| compound | method | remark | TS energy vs. gas-phase reactant [eV] |
|---|---|---|---|
| loss of one H atom from adsorbed AlH2I to the Mo(110) surface, leaving AlHI* and H* | r2SCAN+rVV10//rev-vdW-DF2 | the same calculation in rev-vdW-DF2 missed its lab check | -4.06 |